* Ir3Pt (R-3m): r²SCAN width of the hyperbolic range of photon energy 0.00 eV, chroma C* 1, lightness L* 90, redness a* 0.00, yellowness b* 1, least plasma energy over polarisations 7.25 eV
* La2Pd5Ga3 (P-4m2, no. 115): r²SCAN width of the hyperbolic range of photon energy 0.00 eV, chroma C* 6, lightness L* 75, redness a* 6, yellowness b* 0.0, least plasma energy over polarisations 2.83 eV
* Sc6Co2In (Immm, no. 71): r²SCAN width of the hyperbolic range of photon energy 0.00 eV, chroma C* 3, lightness L* 78, redness a* 0.00, yellowness b* 3, least plasma energy over polarisations 1.48 eV
* Hf2Sn (Pnma): r²SCAN width of the hyperbolic range of photon energy 0.00 eV, chroma C* 3, lightness L* 77, redness a* 0.00, yellowness b* 3, least plasma energy over polarisations 2.00 eV
* Nb2CP (P63/mmc, no. 194): r²SCAN width of the hyperbolic range of photon energy 0.00 eV, chroma C* 4, lightness L* 76.1, redness a* 2, yellowness b* 3, least plasma energy over polarisations 4.99 eV
* HfAs2 (Pnma, no. 62): r²SCAN width of the hyperbolic range of photon energy 0.00 eV, chroma C* 1, lightness L* 76, redness a* -1, yellowness b* 0.0, least plasma energy over polarisations 1.22 eV
* Nb8RhSi2Sb4 (I-42m, no. 121): r²SCAN width of the hyperbolic range of photon energy 0.00 eV, chroma C* 4, lightness L* 78, redness a* 2, yellowness b* 3, least plasma energy over polarisations 2.76 eV
* CaPdIn (Pnma, no. 62): r²SCAN width of the hyperbolic range of photon energy 0.00 eV, chroma C* 2, lightness L* 79, redness a* 2, yellowness b* 0.0, least plasma energy over polarisations 3.70 eV
* HfZr2Ge2 (P4/mbm, no. 127): r²SCAN width of the hyperbolic range of photon energy 0.00 eV, chroma C* 5, lightness L* 74, redness a* -2, yellowness b* 4, least plasma energy over polarisations 3.04 eV
* HoMnAl (Imma, no. 74): r²SCAN width of the hyperbolic range of photon energy 0.00 eV, chroma C* 6, lightness L* 77.5, redness a* 3, yellowness b* 5, least plasma energy over polarisations 3.53 eV
* Y2Co2In (Cmmm): r²SCAN width of the hyperbolic range of photon energy 0.00 eV, chroma C* 2, lightness L* 76, redness a* 2, yellowness b* 0.0, least plasma energy over polarisations 2.27 eV
* Er5Ge3C (P63/mcm, no. 193): r²SCAN width of the hyperbolic range of photon energy 0.00 eV, chroma C* 4, lightness L* 72, redness a* -3, yellowness b* -3, least plasma energy over polarisations 1.20 eV
* PrPdSb (P63/mmc, no. 194): r²SCAN width of the hyperbolic range of photon energy 0.10 eV, chroma C* 10, lightness L* 72.7, redness a* 5, yellowness b* 8, least plasma energy over polarisations 1.19 eV
* antiperovskite Sc3AlC (Pm-3m, no. 221): r²SCAN width of the hyperbolic range of photon energy 0.00 eV, chroma C* 13, lightness L* 74, redness a* -1, yellowness b* -13, share of sunlight that a flat surface absorbs 53 %
* La3MgBi5 (P63/mcm): r²SCAN width of the hyperbolic range of photon energy 0.00 eV, chroma C* 0.0, lightness L* 76.2, redness a* 0.00, yellowness b* 0.0, least plasma energy over polarisations 2.41 eV
* YFe5B2 (Immm, no. 71): r²SCAN width of the hyperbolic range of photon energy 0.00 eV, chroma C* 1, lightness L* 79, redness a* 1, yellowness b* 0.0, least plasma energy over polarisations 3.71 eV
* TiSnSb (Fddd, no. 70): r²SCAN width of the hyperbolic range of photon energy 0.00 eV, chroma C* 2, lightness L* 78, redness a* 0.00, yellowness b* 2, least plasma energy over polarisations 2.78 eV
* Cs6Au3Hg (P21/m, no. 11): r²SCAN width of the hyperbolic range of photon energy 0.00 eV, chroma C* 12.4, lightness L* 41, redness a* 11, yellowness b* 5, least plasma energy over polarisations 0.70 eV
* B2 ScZn (Pm-3m): r²SCAN width of the hyperbolic range of photon energy 0.00 eV, chroma C* 3, lightness L* 75.1, redness a* 0.00, yellowness b* 3, least plasma energy over polarisations 4.76 eV
* Ho2Mg (Cmcm, no. 63): r²SCAN+rVV10 width of the hyperbolic range of photon energy 0.00 eV, chroma C* 3, lightness L* 80, redness a* -2, yellowness b* -2, least plasma energy over polarisations 2.36 eV
* Co3Ni (P63/mmc, no. 194): r²SCAN width of the hyperbolic range of photon energy 0.00 eV, chroma C* 2, lightness L* 87, redness a* -1, yellowness b* 2, least plasma energy over polarisations 6.29 eV
* Lu11Sn10 (I4/mmm, no. 139): r²SCAN width of the hyperbolic range of photon energy 0.00 eV, chroma C* 1, lightness L* 77, redness a* -1, yellowness b* 1, least plasma energy over polarisations 1.52 eV
* ScIr3B2 (P6/mmm, no. 191): r²SCAN width of the hyperbolic range of photon energy 0.00 eV, chroma C* 1, lightness L* 73, redness a* 0.00, yellowness b* -1, least plasma energy over polarisations 3.71 eV
* Hg3Bi4Sb2 (P-1, no. 2): r²SCAN+rVV10 width of the hyperbolic range of photon energy 0.00 eV, chroma C* 1, lightness L* 89, redness a* 0.00, yellowness b* 1, least plasma energy over polarisations 2.30 eV